Calculated properties

[DFT (r2SCAN)] Sn2PtCa (Cmcm): elastic constant (C11) = 142 GPa, elastic constant (C12) = 42.2 GPa, elastic constant (C13) = 82.3 GPa, elastic constant (C22) = 94.3 GPa, elastic constant (C23) = 45.0 GPa, elastic constant (C33) = 101 GPa
[DFT (r2SCAN)] SrNi4Sn2 (I4/mcm): absorption of a small sphere in water (400 to 700 nm) = 21 μm²/μm³, absorption of a small sphere in water (700 to 1350 nm) = 8.0 μm²/μm³
[DFT (r2SCAN)] Pd2Am (Fd-3m): formation energy = -0.71 eV per atom
[DFT (r2SCAN)] YK2SbSe4 (P2/m): r2SCAN gap without the coupling = 1.70 eV